At the RPBE level, a single Pt atom adsorbed at the B step edge (triangular microfacet) of Rh(111) shows an energy change on moving from the terrace to the foot of the step of -0.765 eV.
At the DFT (PBEsol) level, a single Hf adatom at an A step (with a square microfacet) of Pt(111) (remark: the adatom is metastable, as it's lower once it enters or rearranges the surface) shows an energy change on moving from the terrace to the foot of the step of -1.559 eV.
At the RPBE level, a lone Zr adatom at a square-microfaceted A step on Ag(111) (remark: the adatom is metastable, as it's lower once it enters or rearranges the surface; functionals disagree on its spin) shows an energy change on moving from the terrace to the foot of the step of -0.790 eV.
According to RPBE, a single Zr adatom at an A step (with a square microfacet) of Re(0001) has an energy change on moving from the terrace to the foot of the step of -1.017 eV.
At the RPBE level, a single Mn adatom at a densely packed step edge of Ta(110) (remark: functionals disagree on its spin) shows an energy change on moving from the terrace to the foot of the step of -0.531 eV.
According to RPBE, one adsorbed Hf atom at an A-type step (square, {100}-like step face) on Hf(0001) (remark: the slab's magnetism may be an artefact) has an energy change on moving from the terrace to the foot of the step of -0.994 eV.
According to DFT (PBEsol), a single Co adatom at a densely packed step edge of Ir(100) has an energy change on moving from the terrace to the foot of the step of -0.306 eV.
According to r²SCAN+rVV10, a single Sn atom adsorbed at the B step edge (triangular microfacet) of Ru(0001) (remark: the slab's magnetism may be an artefact) has an energy change on moving from the terrace to the foot of the step of -0.716 eV.
According to r²SCAN+rVV10, a lone Pt adatom at a square-microfaceted A step on Mg(0001) (remark: the adatom is metastable, as it's lower once it enters or rearranges the surface) has an energy change on moving from the terrace to the foot of the step of -1.199 eV.
At the DFT (PBEsol) level, a single Ag adatom at an A step (with a square microfacet) of Zr(0001) shows an energy change on moving from the terrace to the foot of the step of -0.408 eV.
According to r²SCAN+rVV10, a lone Bi adatom at a square-microfaceted A step on Ni(111) has an energy change on moving from the terrace to the foot of the step of -0.837 eV.
According to RPBE, a single Mo adatom at a B step (with a triangular microfacet) of fcc Co(111) (remark: the adatom is metastable, as it's lower once it enters or rearranges the surface; functionals disagree on its spin) has an energy change on moving from the terrace to the foot of the step of -0.426 eV.
According to r²SCAN+rVV10, a single Ti atom adsorbed at the B step edge (triangular microfacet) of Os(0001) has an energy change on moving from the terrace to the foot of the step of -0.582 eV.
At the DFT (PBEsol) level, a single In adatom at a densely packed step edge of Nb(110) shows an energy change on moving from the terrace to the foot of the step of -0.896 eV.
At the RPBE level, a single Al adatom at an Ta-substituted B-type step of Al(111), with every second edge atom replaced by Ta (remark: the added element's arrangement is assumed) shows an energy change on moving from the terrace to the foot of the step of -1.069 eV.
According to r²SCAN+rVV10, a lone Ta adatom at a square-microfaceted A step on Pd(111) (remark: the adatom is metastable, as it's lower once it enters or rearranges the surface; the program warned about an electronic state; the slab's magnetism may be an artefact) has an energy change on moving from the terrace to the foot of the step of -1.658 eV.
According to r²SCAN+rVV10, a single Sn adatom at a densely packed step edge of Mo(110) (remark: the slab's magnetism may be an artefact) has an energy change on moving from the terrace to the foot of the step of -0.751 eV.